NbCoTlS₃ (space group P2₁/m) by r²SCAN => calculated least direct gap 0.22 eV, calculated band gap with spin-orbit coupling 0.00 eV
Sn₂AuCuSr (space group I4̄m2) by r²SCAN => formation energy -0.43 eV/atom
Ga₂Pd₃Hf (space group P3̄m1) by r²SCAN => absorption of a small sphere in water (400 to 700 nm) 18 μm²/μm³, absorption of a small sphere in water (700 to 1350 nm) 6.7 μm²/μm³
BaSr2Ti2O7 (space group I4/mmm) by r²SCAN => mean Bader charge (Ba) 1.57 e, mean Bader charge (Sr) 1.60 e, mean Bader charge (Ti) 2.31 e, mean Bader charge (O) -1.34 e